Computed values

1. cation–anion co-doped tetragonal ZrO2 (P42/nmc) with Sc on 6.25% of cation sites and H on 3.12% of anion sites, stress-free, one quasi-random Zr30Sc2O62H2 cell: HSE (remark: not checked against measurements) calculated band gap Eg (counting any defect levels) 5.36 eV
2. the transition state of the gas-phase silylation NbI5 + SiH2Cl2 → Nb(SiHCl2)I4 + HI, singlet path: ωB97X-D3(BJ) absolute value of the imaginary frequency 69 cm⁻¹, Nb–Cl distance for the extra bond between the two reactants 3.08 Å, Nb-Cl MBO (additional reactant–reactant bond) 0.23, net Hirshfeld charge on the first reactant moiety 0.07 e
3. surface-fluorinated monoclinic HfO2(001) bearing 7.6 bridging fluorine atoms per square nanometer, O atom (bonded to O and 2 Hf of the surface) of adsorbed atomic O, coverage 0.95 per nm²: r2SCAN ΔSCF on r2SCAN+rVV10 geometries (remark: not checked against measurements; one of several forms of this termination; the surface is metastable, as it has a lower form) O 1s binding-energy shift excluding final-state relaxation, relative to O coordinated to 2 H in gaseous H2O 2.25 eV
4. monoclinic Bi1 Sb1 Te3 (space group P2/m, No. 10), point defect Zn(Bi), an ordered alloy, in the growth that favours it most, with chemical potentials relative to the elements of -1.07 eV for Zn and -0.67 eV for Bi: r2SCAN+rVV10 with HSE06 band edges (remark: an unsure finite-size correction; not checked against measurements) energy of formation for net charge +1 with the electron chemical potential at the VBM 1.29 eV, energy of formation for net charge -1 with the electron chemical potential at the VBM 0.68 eV, defect formation energy E^f for a mid-gap Fermi level 0.38 eV
5. Mo5Si3 thermal ALD with alternating MoCl4 and Si3H8 pulses, MoCl4 first, on Si-terminated Mo5Si3(110), doses: 10 Pa for 2 s then 100 Pa for 10 s, with 5 s purges: a mean-field microkinetic model on r2SCAN+rVV10//rev-vdW-DF2 (worse than guessing on published processes) (remark: this model missed its lab check; some by-products' volatility is assumed; no growth of Mo5Si3; that may be false, as this functional puts deposition too far uphill) net Mo growth per cycle at 100 °C 0.00 atoms/nm², net Si growth per cycle at 100 °C 0.00 atoms/nm², net Mo growth per cycle at 200 °C 0.00 atoms/nm², net Si growth per cycle at 200 °C 0.00 atoms/nm², net Mo growth per cycle at 300 °C 0.00 atoms/nm², net Si growth per cycle at 300 °C 0.00 atoms/nm²
6. unmodified ZrN (100) surface, ordered monolayer of the amine C8H19N (R-NH2 → RNH2*, R = octyl): optB88-vdW on rev-vdW-DF2 geometries (remark: not checked against measurements; a small difference, which magnifies errors) energy change per molecule added on taking the packing density from 3.18 to 3.82 per nm² (negative if energy is released) -1.8 eV, energy change per molecule added on taking the packing density from 3.82 to 4.77 per nm² (negative if energy is released) -1.6 eV
7. arsenic vacancy (V_As) close to the interface of indium-terminated InAs(001) with HfO2, 1.9 Å into the InAs from interface 1, the upper cation-terminated (001) face of InAs against HfO2, at a site bonded to 4 In: TASK (remark: one site in one model; shallow levels aren't counted) charge state stable throughout the band gap of InAs 1 e
8. gas-phase abstraction Ti(N(CH3)2)2Cl2 + H → Ti(CH3NCH2)(N(CH3)2)Cl2 + H2: PW6B95-D3(BJ)//ωB97X-D3(BJ) (remark: the same calculation in ωB97M-V missed its lab check on activation energies) enthalpy of activation at 298 K (doublet pathway, from separated reactants) 5.8 kJ/mol
9. Cu-segregated Rh(111)/TiN(001) coincidence interface, one solute atom per 1.00 nm², matched at 16:11 surface cells, rotated by 4.3°, TiN strained by 2.4% and -0.8%: GGA-PBEsol (remark: not checked against measurements; an idealized interface, with no sites tried inside the TiN) E_seg at the most favorable segregation site, relative to a substitutional site in bulk Rh (negative if bound) -0.26 eV
10. tetragonal Al3 Ta1 (space group I4/mmm, No. 139), D022 structure, in compression along [110], other stresses relaxed: r²SCAN dilatation ΔV/V0 at an applied compressive strain of 12% -9.1 %
11. amorphous In-Zn oxide (In:Zn = 2:1), O atom (bonded to 2 In and 2 Zn; 2.97 Å from the defect) at interstitial H (charge -1; as H on metal; nearest metals In at 1.8 Å, Zn at 2.2 Å, Zn at 2.5 Å, In at 2.7 Å and In at 3.0 Å): HSE06 on r2SCAN geometries (remark: such values missed their lab check; a learned potential made the glass; usually not the lowest form at this charge; includes a lasting rearrangement of the glass) ¹⁷O quadrupole coupling C_Q (eQV_zz/h) 1.30 MHz
12. interstitial boron in the subsurface region of stepped Ir(211), 1.4 B atoms/nm², most stable site 2.15 to 4.3 Å deep: r2SCAN+rVV10 on rescaled rev-vdW-DF2 geometries (remark: the same calculation in rev-vdW-DF2 missed its lab check on pure metals) E_abs = E(host + B) − E(host) − [E(BH3, gas) − 3/2 E(H2, gas)] -0.19 eV, ΔE vs. B(ads) 2.09 eV
13. alpha-quartz SiO2, K(i)–C(O) center, net spin 1 μB at charge 0 and 0 μB at charge -1: HSE (remark: from an extrapolated curve; such barriers missed their lab check, and real ones can be far lower) ΔEb for hole capture, q = -1 (classical, from potential energy curves along the configuration coordinate) 2.17 eV
14. amorphous In-Ga-Zn oxide (In:Ga:Zn = 3:1:1), O atom (bonded to 2 In, 1 Ga and 1 Zn; 3.22 Å from the defect) at an O vacancy holding two H (charge +2; as one H on metal and a hydroxyl; the missing O was bonded to 3 In and 1 Zn; nearest metals In at 2.1 Å, In at 2.2 Å, Zn at 2.7 Å, In at 2.7 Å and Zn at 2.9 Å): r²SCAN (remark: not checked against measurements; a learned potential made the glass; without the cell's charged background, about 0.2 eV higher per unit of positive charge; with the core hole its sign may differ) O 1s XPS binding energy shift (initial-state approximation) referenced to the mean of all O sites in the defect-free film 0.18 eV, O 1s binding energy shift in the initial-state approximation, relative to the same atom without the defect -0.04 eV
15. a bilayer of ZrSSe (S-Zr-Se from the bottom) on SnS2 sliding from AbC AcB to AbC BaC stacking, sites lettered from the bottom, anions in capitals, strained to a common lattice: HSE06-D3(BJ) on r2SCAN+rVV10 geometries (remark: not checked against measurements) change in the electrostatic potential discontinuity, top-side minus bottom-side vacuum -23.5 mV, switchable P_2D (half the absolute change in vertical dipole per area) 0.104 pC/m
16. glassy Zn2SiO4, reaction Zn-O + H2 → Zn-H + H-O of one molecule with one Zn-O bond, at one 3.36 Å bond picked for a low transition state, with the attacked Zn bonded to 3 O, and the leaving O to 1 Si and 2 Zn at angles of 65°, 113° and 139° to the bond: r2SCAN+rVV10 (remark: this method missed its lab check on reaction energies; a learned potential made the glass; other bonds change too; the search is unsure in glasses with a metal; reducing the cations instead may be far more favourable; the attacked bond doesn't fully break; counted from a lower form of the glass) reaction energy relative to the gas-phase molecule and the pristine glass (negative = exothermic) -0.57 eV
17. GaN(0001), with OH on three in four of the top Ga atoms and H2O on the rest, C atom (in C2H5Zn; bonded to 3 H and C) of the adsorbed product of the step O-H* + ZnEt2 → O-ZnEt* + C2H6, coverage 0.95 per nm²: HSE06 ΔSCF on r2SCAN+rVV10 geometries (remark: not checked against measurements; the slab has an unscreened polarization field; the surface is metastable, as it has a lower form; the product may have lower forms) C 1s BE shift relative to C bonded to 3 H and C in isolated gas-phase DEZ -1.28 eV
18. otherwise clean GaP(110), reaction Cl* + H* → HCl(g) (recombinative desorption) at two top atoms that face each other across a trough (Ga-Cl and P-H), 1.25 nm² cell: r2SCAN+rVV10 (remark: the saddle may be that of another motion) outward dipole moment of the cell at the transition state relative to the unreacted surface 0.40 e Å
19. solution-phase reaction H2O2 + GeF2(OH)(OSiH3) → GeF2(OH)(OOH) + SiH3(OH) (solvent: water), undissociated molecules at 1 mol/L in pure water, no explicit solvent: ωB97M-V/C-PCM//B3LYP-D4 (remark: checked against only a few measurements) Gibbs free energy of reaction at 25 °C 27.0 kJ/mol
20. surface reaction N2H4(ads) + F(ads) → NH2NH(ads) + HF(ads) on Mo(321) bearing 10.8 preadsorbed F per nm², 1.11 nm² cell: r2SCAN+rVV10//rev-vdW-DF2 (remark: the same calculation in rev-vdW-DF2 missed its lab check on clean surfaces' barriers; the layer rearranges into a higher form than its reference, and a lower one may exist) Ea relative to separately adsorbed reactants 1.00 eV
21. amorphous In-Zn oxide (In:Zn = 1:1), O atom (neighbours Zn at 1.90 Å (which has 4 O), Zn at 1.97 Å (4 O), Zn at 2.01 Å (4 O), In at 2.07 Å (5 O); 2.3 Å from the defect) at an O vacancy (charge +2; the missing O was bonded to 2 In and 2 Zn; nearest metals In at 2.2 Å, Zn at 2.3 Å, Zn at 2.5 Å, In at 2.7 Å and Zn at 2.9 Å): r²SCAN (remark: not checked against measurements; a learned potential made the glass; includes a lasting rearrangement of the glass; without the cell's charged background, about 0.2 eV higher per unit of positive charge; with the core hole its sign may differ) O 1s XPS binding energy shift (initial-state approximation) referenced to the mean of all O sites in the defect-free film 0.26 eV, O 1s binding energy shift in the initial-state approximation, relative to the same atom without the defect 0.35 eV
22. glassy Al3O3N, reaction Al-O + NH3 → Al-NH2 + H-O of one molecule with one Al-O bond, at one 1.98 Å bond picked as typical, with the attacked Al bonded to 3 O and 2 N, and the leaving O to 3 Al at angles of 88° and 123° to the bond: r2SCAN on r2SCAN+rVV10 geometries (remark: barely checked against measurements; a learned potential made the glass; other bonds change too; probably about 0.2 eV too low, to judge by coupled cluster on molecules; the search is unsure in glasses with a metal; next to no barrier is left with zero-point energy) ETS − E(lowest state of the molecule beside the bond) 0.06 eV
23. bare W(110), C atom (bonded to H, 2 C and Ru; C-C 1.44 to 1.47 Å, C-Ru 2.24 Å) of intact adsorbed (benzene)(1,3-cyclohexadiene)ruthenium, coverage 0.88 per nm²: RPBE ΔSCF on r2SCAN+rVV10 geometries (remark: not checked against measurements; partly dissociated, with a bond stretched by over 18%) core-level C 1s binding-energy shift (relative to C bonded to H, 2 C and Ru in gaseous Ru(C6H6)(chd), 1.42, 1.43 and 2.13 Å from its heavy neighbours, after adding the adsorbate-free surface's work function) -0.61 eV
24. B-N bond hydrolysis of B(OH)2-NHBH2 (BN cluster model) in water, 3 further explicit waters, in pure water, associative path: PBE0-D3(BJ)/SMD//B3LYP-D4 (remark: this method missed its lab check; in ωB97M-V/SMD it lies below a neighboring minimum, so is no barrier from that side) Gibbs free energy of TS3 (B-N bond cleavage) relative to the separated reactants at 25 °C 66.0 kJ/mol